DFT results

La2AuAgSb4 in P-4m2 by DFT (PBEsol) -> lattice constant a 4.394 Å, lattice constant c 10.52 Å
LiPd2Cu(110) slab in Fm-3m, film 10.6 angstroms in thickness by DFT (LDA) -> work function 4.92 eV
BaSrZr2O6 in Fm-3m by rigid-ion Morse (force field) -> volume 14.6 Å³ per atom
2H-SnS2 in P-3m1, freestanding sheet, number of layers: 2 by r2SCAN+D3(BJ) -> electron affinity 5.21 eV; vs experimental value: SnS2 (P-3m1): electron affinity = 4.16 eV (single crystal, 300 K, slight surface contamination, possible band bending, XPS and IPES)
Cs2SnBr2I4 in I4/mmm, tellurium substitutional on bromine, 1/8 substitution by DFT (LDA) -> substitution energy 2.43 eV
Zn, thin film exposing the (0001) face, approx. thickness 7 Å, Hg instead of the outermost Zn by RPBE (remark: doubtful) -> density of states within about 0.2 eV of the Fermi level 0.275 states/eV per atom
YSc2N3(110) slab in I4/mmm, film 6.9 angstroms in thickness by DFT (PBEsol) (remark: doubtful: the gap is so narrow that the bands may be crossed or inverted) -> calculated band gap 0.05 eV
WC-type NbN(11-20) slab, film 7.4 angstroms in thickness by rVV10 (remark: doubtful: it includes the strain energy of another functional's geometry) -> surface energy 3.18 J/m²
IrO2 in P42/mnm, (001) surface, 6.3 Å film by DFT (PBEsol) -> mean distance to the nearest neighbour 1.909 Å, distance between the film's outermost nuclei 4.825 Å, shortest distance between two atoms 1.884 Å
GaCl2(001) slab in Pnna, film 14.2 angstroms in thickness by DFT (PBE) (remark: doubtful: it includes the strain energy of another functional's geometry) -> surface energy 0.02 J/m²
monoclinic InGaO3 by HSE06@PBE -> calculated band gap 3.37 eV; vs experimental value: band gap = 3.3 eV (β-Ga2O3 type, approximate)
Co2Cu(10-10) slab in P-3m1, film 4.3 angstroms in thickness by MEAM (force field) -> surface energy 1.80 J/m²
Cu2Al3(10-10) slab in P-3m1, film 14.4 angstroms in thickness by DFT (PBE) -> work function 4.61 eV
Ti2NbCN2(010) slab in Imm2, film 6.4 angstroms in thickness by DFT (PBEsol) -> work function 3.24 eV
GeS, neutral sulfur monovacancy in a sheet, 32-atom supercell by SCAN (remark: doubtful) -> ionization energy 4.98 eV
ZrTiSi2 in P2_1/m by DFT (r2SCAN) -> density of states within about 0.2 eV of the Fermi level 0.261 states/eV per atom